{"formula": "C-doped Si₃Ge (P-4m2, 1.5×10²¹ cm⁻³, 4.17% of Si sites substituted)", "case": "ordered alloy, periodic array of neutral dopants, site beside 4 Si, at the undoped r2SCAN lattice, site symmetry -42m", "xc": "r2SCAN", "remark": "not checked against measurements; another form is close in energy, and other methods may prefer it", "mean nearest-neighbor distance of C [Å]": 2.031, "displacement of C from the lattice site [Å]": 0.00, "mean nearest-neighbor distance of the replaced atom in the undoped host [Å]": 2.362, "mean linear lattice strain if the cell were freed [%]": -1.228, "lattice strain along c if the cell were freed [%]": -1.175, "lattice strain perpendicular to c if the cell were freed [%]": -1.254}
{"formula": "InAs (F-43m) with C on 3.12% of the In sites (5.6×10²⁰ cm⁻³)", "case": "periodic array of neutral dopants, at the undoped r2SCAN+rVV10 lattice, site symmetry -43m", "xc": "r2SCAN", "remark": "not checked against measurements", "mean nearest-neighbor distance of C [Å]": 2.145, "displacement of C from the lattice site [Å]": 0.00, "mean nearest-neighbor distance of the replaced atom in the undoped host [Å]": 2.634}
{"formula": "F-43m phase of InAs with C-for-In substitution at 6.25% of the In positions (doping level 1.1×10²¹ cm⁻³)", "case": "periodic array of neutral dopants, at the undoped r2SCAN+rVV10 lattice, site symmetry -43m", "xc": "r2SCAN", "remark": "not checked against measurements", "mean nearest-neighbor distance of C [Å]": 2.150, "displacement of C from the lattice site [Å]": 0.00, "mean nearest-neighbor distance of the replaced atom in the undoped host [Å]": 2.634}